compound, case, functional, remark, Bader charge of the reacting Si atom at the transition state [e], Bader charge of the reacting O atom at the transition state [e], Bader charge of the reacting F atom at the transition state [e], Bader charge of the reacting H atom at the transition state [e]
"SiO2(101) (α-cristobalite, 4.9 Cl/nm²)", "etch step (*O)3SiCl + HF(g) → (*O)2SiClF + *OH (HF breaking the Si-O back bond), simulation cell of 1.63 nm²", r2SCAN+rVV10, charges from the smooth valence density, 3.19, -1.55, -0.80, 0.69